| Formula | System | Method | Remark | Result |
|---|---|---|---|---|
| thermal ALD Ir on Ir(111) (precursor Ir(EtCp)(CO)2, reactant gas O3) | doses: 10 Pa for 2 s then 100 Pa for 10 s, with 5 s purges | a mean-field microkinetic model on optB88-vdW//rev-vdW-DF2 (worse than guessing on published processes) | this model missed its lab check; the precursor already loosens a ligand as it lands; the model has no sink for the precursor's carbon, so any that stays limits growth; saturation is unsure, as dense layers rebuild the surface; unlimited, CVD-like growth from an endless supply of gas, with solid C favoured | net Ir growth per cycle (200 °C) 1.6 atoms/nm²; net Ir growth per cycle (300 °C) 210 atoms/nm² |
| thermal ALD of IrSi on Si-terminated IrSi(011) (axes b < a < c) from Ir(EtCp)(cod), then SiH4 | doses: 10 Pa for 2 s then 100 Pa for 10 s, with 5 s purges, cod: 1,5-cyclooctadiene | a mean-field microkinetic model on r2SCAN+rVV10//rev-vdW-DF2 (worse than guessing on published processes) | this model missed its lab check; growth from the precursor alone may be false; the model has no sink for the precursor's carbon, so any that stays limits growth; no growth of IrSi, with solid SiC favoured; that may be false, as this functional puts deposition too far uphill; not yet steady | net Ir growth per cycle (100 °C) 0.00 atoms/nm²; net Si growth per cycle (100 °C) 0.00 atoms/nm² |